Computed values

[DD-PBE0 on HSE06 geometries] rutile TiO2 (P4_2/mnm), Hg-for-Ti substitution, -1 charge state, S = 1/2, near-Ci symmetry (remark: this charge is never the stable one): total spin population on the Hg atoms = 0.24 electrons, total spin population on the O atoms = 0.75 electrons, total spin population on the Ti atoms = 0.01 electrons